Calculated properties

Calculations on tetrakis(ethylmethylamido)hafnium adsorbed on pristine Mo(110) (1.12 nm² periodic slab, gas held at 10 Pa) with transition-state theory on optB88-vdW//r2SCAN+rVV10 (remark: not checked against measurements; crowded by its periodic images) yield a log10 of the equilibrium site occupancy (fraction of sites) by the intact molecule at 250 °C, neglecting reactions of 0.0.